non-crystalline Ge₀.₀₉Te₀.₆₃Se₀.₂₈ by r2SCAN with HSE06's shift (remark: a learned potential made the glass) -> RI at 1550 nm 4.242
amorphous As33Ge32Se35 by r2SCAN with HSE06's shift (remark: a learned potential made the glass) -> RI at 1550 nm 3.510
non-crystalline Ge₀.₃₆As₀.₁₃Te₀.₅₁ by r2SCAN with HSE06's shift (remark: a learned potential made the glass) -> RI at 1550 nm 4.453
amorphous Si43Te32S25 by r2SCAN with HSE06's shift (remark: a learned potential made the glass) -> RI at 1550 nm 2.571
amorphous Sb52Sn12Te36 by r2SCAN with HSE06's shift (remark: a learned potential made the glass) -> RI at 1550 nm 6.205
amorphous Ge21Sb12Te67 by r2SCAN with HSE06's shift (remark: a learned potential made the glass) -> RI at 1550 nm 4.724
non-crystalline Ga₀.₁₉As₀.₃₆Se₀.₄₅ by r2SCAN with HSE06's shift (remark: a learned potential made the glass) -> RI at 1550 nm 3.000
non-crystalline In₀.₁₃Ge₀.₄₉Te₀.₃₈ by r2SCAN with HSE06's shift (remark: a learned potential made the glass) -> RI at 1550 nm 4.775
amorphous As30Si14Ge5Se51 by r2SCAN with HSE06's shift (remark: a learned potential made the glass) -> RI at 1550 nm 2.643
non-crystalline In₀.₁₃Ge₀.₁₆Se₀.₇₁ by r2SCAN with HSE06's shift (remark: a learned potential made the glass) -> RI at 1550 nm 2.582
non-crystalline Ge₀.₂₂As₀.₃₈Te₀.₄ by r2SCAN with HSE06's shift (remark: a learned potential made the glass) -> RI at 1550 nm 4.224
non-crystalline Ge₀.₂₁As₀.₄₉Te₀.₂S₀.₁ by r2SCAN with HSE06's shift (remark: a learned potential made the glass) -> RI at 1550 nm 4.043
In–Si–Te glass (17 at.% In, 29 at.% Si and 54 at.% Te) by r2SCAN with HSE06's shift (remark: a learned potential made the glass) -> RI at 1550 nm 3.496
non-crystalline Ge₀.₂₂Sb₀.₂Se₀.₁₉S₀.₃₉ by r2SCAN with HSE06's shift (remark: a learned potential made the glass) -> RI at 1550 nm 2.823
non-crystalline Ge₀.₂₅Sb₀.₂₄Te₀.₁₈Se₀.₃₃ by r2SCAN with HSE06's shift (remark: a learned potential made the glass) -> RI at 1550 nm 4.247
amorphous Ge23Se39Te38 by r2SCAN with HSE06's shift (remark: a learned potential made the glass) -> RI at 1550 nm 3.139
non-crystalline Ge₀.₁₉Te₀.₇₃Se₀.₀₈ by r2SCAN with HSE06's shift (remark: a learned potential made the glass) -> RI at 1550 nm 4.098
amorphous Si46Te54 by r2SCAN with HSE06's shift (remark: a learned potential made the glass) -> RI at 1550 nm 3.135
non-crystalline Si₀.₁₉Sb₀.₄₃Te₀.₁Se₀.₂₈ by r2SCAN with HSE06's shift (remark: a learned potential made the glass) -> RI at 1550 nm 4.191
non-crystalline Sn₀.₀₅Ge₀.₃₆Te₀.₅₉ by r2SCAN with HSE06's shift (remark: a learned potential made the glass) -> RI at 1550 nm 4.885
non-crystalline Ge₀.₁₃Sb₀.₁₁Te₀.₇₆ by r2SCAN with HSE06's shift (remark: a learned potential made the glass) -> RI at 1550 nm 4.721
amorphous Ge32Se63S5 by r2SCAN with HSE06's shift (remark: a learned potential made the glass) -> RI at 1550 nm 2.400
non-crystalline Si₀.₁₁Te₀.₈₉ by r2SCAN with HSE06's shift (remark: a learned potential made the glass) -> RI at 1550 nm 4.398
non-crystalline Ge₀.₃₉Si₀.₁Te₀.₃₁Se₀.₂ by r2SCAN with HSE06's shift (remark: a learned potential made the glass) -> RI at 1550 nm 3.904